First-principles data

## Cr5Rh6Cu (Immm)
r2SCAN results
Cr 3d projected DOS at the Fermi level (states/eV per Cr atom): 0.81
Rh 4d projected DOS at the Fermi level (states/eV per Rh atom): 0.68
Cu 3d projected DOS at the Fermi level (states/eV per Cu atom): 0.24

## TiWTc (Cmcm)
r2SCAN results
Ti 3d projected DOS at the Fermi level (states/eV per Ti atom): 0.32
W 5d projected DOS at the Fermi level (states/eV per W atom): 0.31
Tc 4d projected DOS at the Fermi level (states/eV per Tc atom): 0.28

## AgBi (P63/mmc)
r²SCAN+rVV10 results
Ag 4d projected DOS at the Fermi level (states/eV per Ag atom): 0.071
Bi 6s projected DOS at the Fermi level (states/eV per Bi atom): 0.024
Bi 6p projected DOS at the Fermi level (states/eV per Bi atom): 0.65

## MgCu3 (Pm-3m)
r2SCAN results
Cu 3d projected DOS at the Fermi level (states/eV per Cu atom): 0.091

## Hf2WRu5B2 (P4/mbm)
r2SCAN results
Hf 5d projected DOS at the Fermi level (states/eV per Hf atom): 0.20
W 5d projected DOS at the Fermi level (states/eV per W atom): 0.35
Ru 4d projected DOS at the Fermi level (states/eV per Ru atom): 0.14
B 2p projected DOS at the Fermi level (states/eV per B atom): 0.035

## Zr2PdGe2 (P4/mbm)
r2SCAN results
Zr 4d projected DOS at the Fermi level (states/eV per Zr atom): 0.98
Pd 4d projected DOS at the Fermi level (states/eV per Pd atom): 0.37
Ge 4s projected DOS at the Fermi level (states/eV per Ge atom): 0.005
Ge 4p projected DOS at the Fermi level (states/eV per Ge atom): 0.12

## Ta2Co3Ni3 (Pmmm)
r2SCAN results
Ta 5d projected DOS at the Fermi level (states/eV per Ta atom): 0.11
Co 3d projected DOS at the Fermi level (states/eV per Co atom): 0.80
Ni 3d projected DOS at the Fermi level (states/eV per Ni atom): 0.46

## YRu4P2 (P42/mnm)
r2SCAN results
Y 4d projected DOS at the Fermi level (states/eV per Y atom): 0.26
Ru 4d projected DOS at the Fermi level (states/eV per Ru atom): 1.11
P 3p projected DOS at the Fermi level (states/eV per P atom): 0.14